PBE0-D3(BJ)//ωB97X-D3(BJ) predicts that the gas-phase reaction MoCl5 + Si(OCH3)(OSiH3)3 → Mo(CH3O)Cl4 + SiCl(OSiH3)3 (second reactant: a molecular model of a methoxy group; surface modeled: silica) (remark: not checked against measurements) has an enthalpy change of the reaction at 298 K of -24.1 kJ mol⁻¹.
ωB97M-V//ωB97X-D3(BJ) gives the reaction CrO₂F(g) + e⁻ → CrOF⁺(g) + O⁻(g) + e⁻ (remark: not checked against measurements; unsure, as CCSD(T) disagrees) a thermochemical threshold E_th(0 K) of 12.16 eV.
PBEsol on r2SCAN+rVV10 geometries gives perovskite-phase SrTiO₃ with La occupying 1 of the Sr sites and Sc occupying 1 of the Ti sites in 8 formula units (one quasi-random cell, stress-free, space group R3, pseudocubic axes a ≤ b ≤ c) (remark: not checked against measurements) a mean Born effective charge Z*_aa of Sr of 2.56 e, a mean Born charge of strontium in the b direction of 2.56 e, a mean cc component of the Born effective charge tensor of Sr of 2.56 e, a mean Born effective charge Z*_aa of La of 4.19 e, a mean Born charge of lanthanum in the b direction of 4.19 e and a mean cc component of the Born effective charge tensor of La of 4.19 e.
r2SCAN+rVV10 predicts that Cu single atom + 2 V_Se (adjacent, both top layer) in free-standing 1H-WSe₂ monolayer (at the transition state for passing through) has a Δz from the sheet mid-plane (positive upward) of -0.44 Å, a QTAIM charge of Cu of -0.02 e, a Hirshfeld magnetic moment of Cu of 0.09 μB, a net magnetic moment (spin) of 1 μB, a minimum Cu–Se separation of 2.28 Å and a minimum Cu–W separation of 2.37 Å.